## gaseous CF2BrCF2Br, name: 1,2-dibromotetrafluoroethane
G0W0@ωB97X-D3(BJ)//ωB97X-D3(BJ) results
remark: not checked against measurements
IE of occupied level 15, numbered from the top with degenerate levels merged: 20.7 eV
IE of occupied level 16, numbered from the top with degenerate levels merged: 20.9 eV
IE of occupied level 17, numbered from the top with degenerate levels merged: 22.6 eV
IE of occupied level 18, numbered from the top with degenerate levels merged: 24.2 eV
IE of occupied level 19, numbered from the top with degenerate levels merged: 26.4 eV
IE of occupied level 20, numbered from the top with degenerate levels merged: 27.0 eV